[DFT (PBEsol)] tetragonal rubidium azide (space group P4/mmm, #123): lowest optical-branch frequency at the BZ center (negative for an imaginary mode) = 97.62 1/cm, ε∞ (isotropic average) = 2.535, direction-averaged n(0) = 1.592, optical birefringence (extraordinary minus ordinary) = 0.412
[r2SCAN meta-GGA] chalcopyrite copper indium ditelluride: lowest optical-branch frequency at the BZ center (negative for an imaginary mode) = 51.29 1/cm
[HISS] rhombohedral Mo₂Ti₃ (space group R3̄m, #166): lowest optical-branch frequency at the BZ center (negative for an imaginary mode) = 137.3 1/cm
[DFT (PBEsol)] trigonal Ir₂LaMgGe₂ (space group P3̄m1, #164): lowest optical-branch frequency at the BZ center (negative for an imaginary mode) = 81.38 1/cm, phonon-limited in-plane resistivity ρab at 300 K = 28.74 μΩ cm, phonon resistivity ρph parallel to c at T = 300 K = 41.86 μΩ cm, electron-phonon coupling constant λ = 0.593, electronic MFP λe (T = 300 K) = 4.350 nm
[EAM (force field)] WNi3 (space group Pm-3n): lowest optical-branch frequency at the BZ center (negative for an imaginary mode) = 63.76 1/cm
[r²SCAN+D3(BJ)] trigonal Hf₂ZrS₂Se₄ (space group P3m1, #156), fixed ZrPt₂S₂Se₄ cell: lowest optical-branch frequency at the BZ center (negative for an imaginary mode) = 35.44 1/cm
[DFT (PBEsol)] tetragonal magnesium indium selenide (space group P4̄2m, #111): lowest optical-branch frequency at the BZ center (negative for an imaginary mode) = 52.80 1/cm, mean phonon thermal conductivity κph at a temperature of 300 K = 4.651 W/(m K), lattice thermal conductivity perpendicular to the c axis at 300 K = 5.287 W/(m K), c-axis component of the lattice thermal conductivity tensor at 300 K = 3.380 W/(m K), isotopically pure lattice thermal conductivity κ_pure at 300 K, averaged over x, y and z = 4.728 W/(m K)
[r2SCAN meta-GGA] ScAl5N6 (space group P-4m2), -0.8% biaxial strain in the (110) plane: lowest optical-branch frequency at the BZ center (negative for an imaginary mode) = 126.0 1/cm, mean phonon thermal conductivity κph at a temperature of 300 K = 114.2 W/(m K), lattice thermal conductivity perpendicular to the c axis at 300 K = 146.5 W/(m K), c-axis component of the lattice thermal conductivity tensor at 300 K = 49.67 W/(m K), isotopically pure lattice thermal conductivity κ_pure at 300 K, averaged over x, y and z = 114.3 W/(m K)
[r2SCAN meta-GGA] monoclinic Au₂Pt (space group C2/m, #12), uniaxial [100] strain of +1.2%: lowest optical-branch frequency at the BZ center (negative for an imaginary mode) = 71.91 1/cm
[r2SCAN meta-GGA] tetragonal Ga₄Co₃Mn (space group P4/mmm, #123), uniaxial [001] strain of +1%: lowest optical-branch frequency at the BZ center (negative for an imaginary mode) = 87.45 1/cm
[PET-OMAD-S (machine-learned potential)] Sc3Sb2 (space group R-3m): lowest optical-branch frequency at the BZ center (negative for an imaginary mode) = 59.63 1/cm
[HSE06 hybrid DFT] trigonal TiAu₂F₆ (space group P3̄1m, #162) (remark: doubtful: it relaxed to a cell whose proportions differ from the given one's by over 8%): lowest optical-branch frequency at the BZ center (negative for an imaginary mode) = 12.96 1/cm